Calculated properties

- VCr$_{5}$Si$_{2}$ (vanadium chromium silicide) [P$\bar{4}$m2, No. 115]: r²SCAN crystal density 6.672 g/cm3, mean nearest-neighbour distance 2.305 angstrom, lattice parameter a 4.503 angstrom, lattice constant c 4.506 angstrom, mean bond length at the V site for 14-fold coordination 2.620 angstrom, mean bond length at the Cr site for 14-fold coordination 2.616 angstrom
- HfSiGeN4 [Cm]: GGA-PBEsol crystal density 7.460 g/cm3, mean nearest-neighbour distance 1.883 angstrom, lattice parameter a 10.18 angstrom, lattice constant b 5.918 angstrom, lattice constant c 5.985 angstrom, conventional unit-cell parameter β 124.1 °
- Ga$_{4}$Sb$_{3}$As [P$\bar{4}$3m, No. 215]: GGA-PBEsol crystal density 5.524 g/cm3, mean nearest-neighbour distance 2.553 angstrom, lattice parameter a 6.002 angstrom, mean bond length at the As site for 4-fold coordination 2.506 angstrom, mean bond length at the Sb site for 4-fold coordination 2.631 angstrom
- Cd$_{4}$SO$_{3}$ [Pm$\bar{3}$m, No. 221]: GGA-PBEsol crystal density 7.511 g/cm3, mean nearest-neighbour distance 2.446 angstrom, lattice parameter a 4.893 angstrom, mean bond length at the O site for 6-fold coordination 2.446 angstrom, mean bond length at the S site for 6-fold coordination 2.446 angstrom
- Cd$_{3}$SeTe$_{2}$ [Cm, No. 8]: r²SCAN crystal density 5.622 g/cm3, mean nearest-neighbour distance 2.734 angstrom, lattice parameter a 19.73 angstrom, lattice constant b 4.544 angstrom, lattice constant c 9.091 angstrom, conventional unit-cell parameter β 103.3 °
- ZrGeSi$_{4}$N$_{8}$ [P1, No. 1]: GGA-PBE crystal density 4.205 g/cm3, mean nearest-neighbour distance 1.770 angstrom, lattice parameter a 5.804 angstrom, lattice constant b 5.843 angstrom, lattice constant c 5.857 angstrom, mean bond length at the Ge site for 4-fold coordination 1.872 angstrom
- Al$_{2}$GaPAs$_{2}$ [P1, No. 1]: GGA-PBEsol crystal density 3.834 g/cm3, mean nearest-neighbour distance 2.407 angstrom, lattice parameter a 6.861 angstrom, lattice constant b 6.861 angstrom, lattice constant c 9.703 angstrom, mean bond length at the Ga site for 4-fold coordination 2.424 angstrom
- Zr$_{3}$SnC$_{4}$ (zirconium tin carbide) [P$\bar{4}$3m, No. 215]: GGA-PBEsol crystal density 5.679 g/cm3, mean nearest-neighbour distance 2.184 angstrom, lattice parameter a 5.050 angstrom, mean bond length at the Zr site for 4-fold coordination 2.181 angstrom, mean bond length at the Sn site for 4-fold coordination 2.204 angstrom
- In$_{2}$Sc$_{2}$GaAlN$_{6}$ [Cm, No. 8]: GGA-PBEsol crystal density 5.173 g/cm3, mean nearest-neighbour distance 1.996 angstrom, lattice parameter a 12.20 angstrom, lattice constant b 3.395 angstrom, lattice constant c 7.950 angstrom, conventional unit-cell parameter β 102.8 °
- Sn$_{4}$S$_{6}$TeSe [Cm, No. 8]: GGA-PBE crystal density 4.624 g/cm3, mean nearest-neighbour distance 2.642 angstrom, lattice parameter a 13.01 angstrom, lattice constant b 7.762 angstrom, lattice constant c 7.527 angstrom, conventional unit-cell parameter β 124.3 °
- Cd$_{4}$Hg$_{4}$Te$_{7}$Se [P3m1, No. 156]: GGA-PBEsol crystal density 6.850 g/cm3, mean nearest-neighbour distance 2.765 angstrom, lattice parameter a 9.126 angstrom, lattice constant c 7.476 angstrom, mean bond length at the Te site for 4-fold coordination 2.816 angstrom, mean bond length at the Se site for 4-fold coordination 2.676 angstrom
- Sr$_{2}$ZrTiO$_{6}$ (strontium zirconium titanium oxide) [P4/mmm, No. 123]: GGA-PBE crystal density 5.099 g/cm3, mean nearest-neighbour distance 2.164 angstrom, lattice parameter a 5.721 angstrom, lattice constant c 4.082 angstrom, mean bond length at the Sr site for 12-fold coordination 2.870 angstrom